Computed values

| formula | symmetry | method | result |
|---|---|---|---|
| CsTl2CdF5 | Immm, #71 | DFT (r2SCAN) | hole effective mass along the c axis 0.87 m_e; hole eff. mass (b direction) 1.4 m_e; a-axis hole mass mh,a 3.9 m_e |
| Ca6Ge2O | P21/c, #14 | DFT (r2SCAN) | hole eff. mass (b direction) 2.3 m_e; hole effective mass mh* at 17° from [001] 2.6 m_e; mh at 17° to the (100) plane normal 2.9 m_e |
| Rb2K2BeAs2 | R-3m | r²SCAN+rVV10 | hole effective mass in the ab plane 2.6 m_e; hole effective mass along the c axis 2.9 m_e |
| K3YPu2O9 | P-3m1, #164 | DFT (r2SCAN) | hole effective mass in the ab plane 14 m_e; hole effective mass along the c axis 8.5 m_e |